Simulation summary

ordered In0.4Ga0.6As0.2Sb0.8 (space group No. 160) was studied in r2SCAN meta-GGA, where its enthalpy of formation equals -0.25 eV/atom. CsGaC2O6 (space group No. 2) was studied in MACE-MPA-0 (machine-learned potential), where its average volume per atom equals 14.2 Å^3/atom. Within HISS, a 2D form of Ta2WMoO11 (space group No. 160) (2-layer-thick film) is found to have an electron effective mass m* of 0.60 m_0. Within MACE-MPA-0 (machine-learned potential), a neutral In vacancy (14-fold site) in Mg2Pd4In3 (space group P-3m1) (36-atom cell, from the pure elements) is found to have a formation enthalpy of 0.45 eV.